Computed values

| formula | symmetry | system | method | remark | result | measured |
|---|---|---|---|---|---|---|
| MgSn₂Se₂Te | Fmm2, orthorhombic | - | DFT-r2SCAN | - | hole effective mass (harmonic mean over directions) 0.154 m0 | - |
| Rb₂MnBr₄ | Fmmm, orthorhombic | -1% [001] uniaxial strain | DFT-r2SCAN | - | hole effective mass (harmonic mean over directions) 1.692 m0; largest atomic spin magnetic moment 4.467 Bohr magnetons; E(ε) − E(0) 0.351 meV per atom; σ (uniaxial, tension positive) -0.314 GPa | - |
| C₅H₁₀N₂O₅ | C2/c, monoclinic | external pressure of 1.5 GPa | r2SCAN+D3(BJ) | doubtful | hole effective mass (harmonic mean over directions) 7.260 m0 | - |
| CaZrSeO6 | P312 | - | DFT-r2SCAN | doubtful | hole effective mass (harmonic mean over directions) 5.713 m0 | - |
| CsLaSeTe | R3m, rhombohedral | - | DFT (LDA) | - | hole effective mass (harmonic mean over directions) 0.544 m0 | - |
| C8H8N18O8 | P-1 | -1% biaxial strain in the (001) plane | DFT (LDA) | - | hole effective mass (harmonic mean over directions) 5.375 m0 | - |
| Hf₂FePtSb₂ | I-42d, tetragonal | - | DFT-PBEsol | - | hole effective mass (harmonic mean over directions) 1.177 m0 | - |
| ordered Ga₀.₇₅Al₀.₂₅Se₀.₅S₀.₅ | P3m1, trigonal | -1.2% [1-100] uniaxial strain | rev-vdW-DF2 | - | hole effective mass (harmonic mean over directions) 0.375 m0; E(ε) − E(0) 1.045 meV per atom; σ (uniaxial, tension positive) -1.118 GPa | - |
| K₂CdSnI₆ | R3, rhombohedral | - | DFT-r2SCAN | - | hole effective mass (harmonic mean over directions) 0.752 m0; shear modulus (VRH average) 5.06 GPa; E_Hill 13.93 GPa; second-order elastic constant C11 28.62 GPa; second-order elastic constant C12 17.90 GPa | - |
| zinc(II) selenide | P4₂/mnm, tetragonal | - | GLLB-SC | - | hole effective mass (harmonic mean over directions) 0.348 m0 | ZnSe (F-43m): hole mass = 0.6 m_e (density-of-states) |
| Na2AuCoO4 | Pm | +2% biaxial strain in the (100) plane, other dimensions held | DFT-PBEsol | doubtful | hole effective mass (harmonic mean over directions) 4.452 m0 | - |
| VPO5 | P42/mbc | - | DFT-r2SCAN | - | hole effective mass (harmonic mean over directions) 4.394 m0 | - |
| ordered K₀.₅Li₀.₅Sn₂Cl₅ | I422, tetragonal | - | rev-vdW-DF2 | - | hole effective mass (harmonic mean over directions) 1.258 m0 | - |
| BaLaNiSbO₆ | Cm, monoclinic | cell parameters taken from BaLaNiBiO₆ | DFT-PBEsol | doubtful | hole effective mass (harmonic mean over directions) 1.431 m0 | - |
| melilite-type Ba₂CuGe₂O₇ | - | - | DFT-PBEsol | doubtful: the gap is so narrow that the bands may be inverted | hole effective mass (harmonic mean over directions) 1.448 m0 | - |
| GaAl₆NAs₆ | Cm, monoclinic | cell parameters taken from GaAl₆NP₆ | DFT-PBEsol | doubtful: the gap is so narrow that the bands may be inverted | hole effective mass (harmonic mean over directions) 0.345 m0 | - |
| ordered ZnS₀.₂₅Se₀.₇₅ | Amm2, orthorhombic | -1% [010] uniaxial strain | AM05 | - | hole effective mass (harmonic mean over directions) 0.296 m0 | - |
| Li₃Sc₃Pd₂PtSi₃ | Imm2, orthorhombic | - | DFT-PBEsol | doubtful | hole effective mass (harmonic mean over directions) 0.372 m0 | - |
| CsCl-type caesium bromide | Pm-3m, cubic | (110)-plane biaxial strain: -0.8% | TPSS | doubtful | hole effective mass (harmonic mean over directions) 1.338 m0 | - |
| Cu2HgSiTe3S | Pc | - | DFT-r2SCAN | - | hole effective mass (harmonic mean over directions) 0.263 m0 | - |
| BaSF | C2/m, monoclinic | - | DFT-HSE06 | doubtful | hole effective mass (harmonic mean over directions) 2.801 m0 | - |
| C₄H₅N₂O₃P | P2₁/c, monoclinic | external pressure of 1 GPa | AK13 | doubtful | hole effective mass (harmonic mean over directions) 4.475 m0 | - |
| C₁₂H₁₂N₂S₂ | P-1, triclinic | external pressure of 3 GPa | r2SCAN+D3(BJ) | - | hole effective mass (harmonic mean over directions) 1.459 m0 | - |
| TlLiZnS₂ | I-4m2, tetragonal | - | DFT-PBEsol | - | hole effective mass (harmonic mean over directions) 0.496 m0; shear modulus (VRH average) 17.36 GPa; E_Hill 45.58 GPa; second-order elastic constant C11 82.57 GPa; second-order elastic constant C12 22.81 GPa | - |
| rutile SnO2 | P42/mnm | - | TASK | - | hole effective mass (harmonic mean over directions) 1.545 m0 | - |
| C₆H₆IN | P2₁/m, monoclinic | - | r2SCAN+D3(BJ) | - | hole effective mass (harmonic mean over directions) 3.539 m0 | - |
| C₂H₁₂B₂N₂ | P2₁/c, monoclinic | - | BEEF-vdW | - | hole effective mass (harmonic mean over directions) 2.790 m0 | - |
| PbReF₆ | R-3m, rhombohedral | - | TM | doubtful | hole effective mass (harmonic mean over directions) 2.999 m0 | - |
| ordered KFeAl₀.₅Ga₀.₅H₆ | C2, monoclinic | (001)-plane biaxial strain: +1.5% | DFT-PBEsol | doubtful | hole effective mass (harmonic mean over directions) 6.972 m0 | - |
| Rb₂KAu₃Bi₂ | R-3m, rhombohedral | - | MS0 | - | hole effective mass (harmonic mean over directions) 0.414 m0 | - |
| Sr₂CuGaO₃S | P4/nmm, tetragonal | +5.4% [001]/[110] shear strain | DFT-r2SCAN | - | hole effective mass (harmonic mean over directions) 1.087 m0; E(ε) − E(0) 7.963 meV per atom; shear stress σ_s 3.261 GPa | - |
| C14H24Pb2 | C2/m | - | DFT-r2SCAN | doubtful | hole effective mass (harmonic mean over directions) 3.604 m0 | - |